Calculated properties

OsAl intermetallic [Pm-3m], vacancy-mediated Ti diffusion, substitutional on the Al site, paired with an Al vacancy, chemical potentials limited by the elemental phases or spontaneous vacancy formation, competing compounds neglected
functional: r²SCAN
remark: this method missed its lab check; diffusion in real samples may be far faster
Os-rich activation energy for diffusion via equilibrium vacancies: 6.80 eV
Al-rich activation energy for diffusion via equilibrium vacancies: 7.69 eV

ScAl intermetallic [Pm-3m], vacancy-mediated Ir diffusion, substitutional on the Al site, paired with an Al vacancy, chemical potentials limited by the elemental phases or spontaneous vacancy formation, competing compounds neglected
functional: r²SCAN
remark: this method missed its lab check; the whole cell distorts, so it may depend on the cell's size; an upper bound; diffusion in real samples may be far faster
Sc-rich activation energy for diffusion via equilibrium vacancies: 3.03 eV
Al-rich activation energy for diffusion via equilibrium vacancies: 4.01 eV

Ni2Si (nickel silicide) [Pnma], vacancy-mediated Ge diffusion, substitutional on the Ni site, paired with a Ni vacancy, b < a < c setting, chemical potentials limited by the elemental phases or spontaneous vacancy formation, competing compounds neglected
functional: RPBE on r2SCAN geometries
remark: the same calculation in r2SCAN missed its lab check; diffusion in real samples may be far faster
Ni-rich activation energy for diffusion via equilibrium vacancies: 1.84 eV
Si-rich activation energy for diffusion via equilibrium vacancies: 1.07 eV

ZrB2 (zirconium boride) [P6/mmm], vacancy-mediated Fe diffusion, substitutional on the Zr site, paired with a Zr vacancy, chemical potentials limited by the elemental phases or spontaneous vacancy formation, competing compounds neglected
functional: RPBE on r2SCAN geometries
remark: the same calculation in r2SCAN missed its lab check; may not be converged with the cell's size; diffusion in real samples may be far faster
Zr-rich activation energy for diffusion via equilibrium vacancies: 9.52 eV
B-rich activation energy for diffusion via equilibrium vacancies: 6.53 eV

HfC (hafnium carbide) [Fm-3m], vacancy-mediated Ni diffusion, substitutional on the Hf site, paired with a Hf vacancy, chemical potentials limited by the elemental phases or spontaneous vacancy formation, competing compounds neglected
functional: optB86b-vdW on r2SCAN geometries
remark: the same calculation in r2SCAN missed its lab check; a lower path may be missing; diffusion in real samples may be far faster
Hf-rich activation energy for diffusion via equilibrium vacancies: 10.75 eV
C-rich activation energy for diffusion via equilibrium vacancies: 9.33 eV

TiSi2 (titanium silicide) [Fddd], vacancy-mediated Ir diffusion, at a Ti lattice site with a paired Ti vacancy, cell axes ordered a < b < c, rich limits bounded by the pure elements or by spontaneously forming vacancies, no competing compounds included
functional: RPBE on r2SCAN geometries
remark: the same calculation in r2SCAN missed its lab check; an upper bound; diffusion in real samples may be far faster
Ti-rich activation energy for diffusion via equilibrium vacancies: 7.18 eV
Si-rich activation energy for diffusion via equilibrium vacancies: 5.64 eV

RhAl intermetallic [Pm-3m], vacancy-mediated W diffusion, substitutional on the Rh site, paired with a Rh vacancy, chemical potentials limited by the elemental phases or spontaneous vacancy formation, competing compounds neglected
functional: RPBE on r2SCAN geometries
remark: the same calculation in r2SCAN missed its lab check; diffusion in real samples may be far faster
Rh-rich activation energy for diffusion via equilibrium vacancies: 5.08 eV
Al-rich activation energy for diffusion via equilibrium vacancies: 3.49 eV

RuAl intermetallic [Pm-3m], vacancy-mediated La diffusion, substitutional on the Al site, paired with an Al vacancy, chemical potentials limited by the elemental phases or spontaneous vacancy formation, competing compounds neglected
functional: optB86b-vdW on r2SCAN geometries
remark: the same calculation in r2SCAN missed its lab check; a structure wasn't relaxed in its final electronic state; an upper bound; the vacancy wasn't relaxed in its final electronic state; diffusion in real samples may be far faster
Ru-rich activation energy for diffusion via equilibrium vacancies: 5.04 eV
Al-rich activation energy for diffusion via equilibrium vacancies: 6.30 eV

Ti2AlN (titanium aluminum nitride) [P63/mmc], vacancy-mediated Mn diffusion, substitutional on the Al site, paired with V_Al
functional: r²SCAN
remark: this method missed its lab check; diffusion in real samples may be far faster
Q with thermal equilibrium vacancies (relative to bulk Al): 4.07 eV

ZrSi2 (zirconium silicide) [Cmcm], vacancy-mediated vanadium diffusion, on Zr's site, paired with a Zr vacancy, axes c < a < b, rich limits from the pure elements or spontaneous vacancy formation, competing phases ignored
functional: optB86b-vdW on r2SCAN geometries
remark: the same calculation in r2SCAN missed its lab check; an upper bound; diffusion in real samples may be far faster
Zr-rich activation energy for diffusion via equilibrium vacancies: 7.66 eV
Si-rich activation energy for diffusion via equilibrium vacancies: 5.65 eV

NbN [P-6m2], Ga migration by the vacancy mechanism, on Nb's site, paired with a vacancy of Nb, rich limits set by the pure elements or spontaneous vacancies, ignoring other compounds
functional: PBEsol on r2SCAN geometries
remark: the same calculation in r2SCAN missed its lab check; diffusion in real samples may be far faster
Nb-rich activation energy for diffusion via equilibrium vacancies: 6.08 eV
N-rich activation energy for diffusion via equilibrium vacancies: 3.42 eV

PtAl2 intermetallic [Fm-3m], vacancy-mediated Mo diffusion, substitutional on the Al site, paired with an Al vacancy, chemical potentials limited by the elemental phases or spontaneous vacancy formation, competing compounds neglected
functional: PBEsol on r2SCAN geometries
remark: the same calculation in r2SCAN missed its lab check; diffusion in real samples may be far faster
Pt-rich activation energy for diffusion via equilibrium vacancies: 2.64 eV
Al-rich activation energy for diffusion via equilibrium vacancies: 3.94 eV

Ni2Al3 intermetallic [P-3m1], vacancy-mediated Cr diffusion, substitutional on the Al site, paired with an Al vacancy, chemical potentials limited by the elemental phases or spontaneous vacancy formation, competing compounds neglected
functional: RPBE on r2SCAN geometries
remark: the same calculation in r2SCAN missed its lab check; an upper bound; diffusion in real samples may be far faster
Ni-rich activation energy for diffusion via equilibrium vacancies: 2.36 eV
Al-rich activation energy for diffusion via equilibrium vacancies: 3.35 eV

CNTi2 [I41/amd], vacancy-mediated Y diffusion, atomically ordered alloy, impurity substituting for titanium and paired with a vacant titanium site
functional: RPBE on r2SCAN geometries
remark: the same calculation in r2SCAN missed its lab check; diffusion in real samples may be far faster
Q with thermal equilibrium vacancies (relative to bulk Ti): 9.15 eV

RhSi (rhodium silicide) [Pnma], vacancy-mediated Au diffusion, substitutional on the Si site, paired with a Si vacancy, b < a < c setting, chemical potentials limited by the elemental phases or spontaneous vacancy formation, competing compounds neglected
functional: PBEsol on r2SCAN geometries
remark: the same calculation in r2SCAN missed its lab check; diffusion in real samples may be far faster
Rh-rich activation energy for diffusion via equilibrium vacancies: 1.85 eV
Si-rich activation energy for diffusion via equilibrium vacancies: 3.62 eV

Ru2Al3 intermetallic [I4/mmm], vacancy-mediated Hf diffusion, substitutional on the Al site, paired with an Al vacancy, chemical potentials limited by the elemental phases or spontaneous vacancy formation, competing compounds neglected
functional: PBEsol on r2SCAN geometries
remark: the same calculation in r2SCAN missed its lab check; a lower, disordered structure isn't counted; an upper bound; diffusion in real samples may be far faster
Ru-rich activation energy for diffusion via equilibrium vacancies: 3.38 eV
Al-rich activation energy for diffusion via equilibrium vacancies: 4.50 eV